First-principles data

palladium nickel silicide PdNiSi₂ (Pmn2₁, no. 31), (010)-oriented surface, slab thickness = 5.4 Å by DFT-r2SCAN → surface energy 1.8 J/m2
tantalum niobium selenide TaNb₃Se₈ (P2/m, no. 10), neutral missing Se atom (site 2 of 4), 24 atoms/cell by DFT-r2SCAN → density of states within about 0.4 eV of the Fermi level 0.566 states/eV per atom
Ga₄N₂PAs (P3m1, no. 156), neutral Ga on the P site, 32 atoms/cell by DFT-PBEsol → density of states within about 0.4 eV of the Fermi level 0.122 states/eV per atom
lanthanum yttrium oxide La₃YO₆ (P3m1, no. 156), neutral missing O atom (site 2 of 6), 30 atoms/cell by DFT-PBE → mean outward shift of the defect site's first shell of neighbours 0.092 Å, largest shift of a host atom 0.541 Å
wurtzite GaP (P63mc), neutral H interstitial, 36-atom cell, Ga-rich by PBE+D3 (remark: doubtful: it includes the strain energy of another functional's geometry) → defect formation energy 1.9 eV
VPtNi intermetallic (Imm2, no. 44), (010)-oriented surface, slab thickness = 9.1 Å by DFT-PBE → work function 4.6 eV
In2Ga2Te2SeS (Cm) by r2SCAN+D3(BJ) → mean distance from In to its 4 nearest neighbours 2.687 Å, mean distance from Ga to its 4 nearest neighbours 2.561 Å
magnesium germanium nitride (MgGeN₂) (P3m1, no. 156), neutral missing N atom (next to 3 Ge and 1 Mg), 36-atom cell, μi = μi(pure element) by DFT-PBEsol → defect formation energy 2.6 eV
chalcopyrite copper gallium diselenide, Zn incorporated on the Ga sublattice, 1 out of 8 by DFT-PBE → substitution energy 0.2 eV
AlInGa2P4 (I-42m) by PBE+D3(BJ) → volume 22 Å³/atom
WMo₃S₄Se₄ (P3m1, no. 156) by PBE+D3(BJ) → calculated widest gap near the Fermi level 0.576 eV, calculated gap between filled and empty levels 0.576 eV
PdNiGeSi(010) surface (Pmn2₁, no. 31), slab thickness = 5.7 Å by DFT-r2SCAN → work function 4.8 eV
indium gallium aluminum nitride InGa₃Al₂N₆ (P3m1, no. 156), C incorporated on the N sublattice (site 5 of 6), 1 out of 18 by DFT-PBE (remark: doubtful: the moment doesn't fit the electron count, so bands are partly filled on this k-mesh) → calculated widest gap near the Fermi level 0.406 eV, calculated gap between filled and empty levels 0.000 eV
BaSi₆N₈ (Imm2, no. 44) by HSE03 → calculated widest gap near the Fermi level 4.204 eV, calculated gap between filled and empty levels 4.204 eV
WMoS₂Te₂ (Cm, no. 8), sheet, 1 layer thick by r2SCAN+D3(BJ) → mean distance to the nearest neighbour 2.513 Å, height between the outermost atoms 3.369 Å, lattice constant a 3.350 Å, lattice constant b 5.805 Å
MnP-type zirconium monotelluride(010) surface, slab thickness = 7.5 Å by DFT (LDA) → density of states within about 0.2 eV of the Fermi level 0.700 states/eV per atom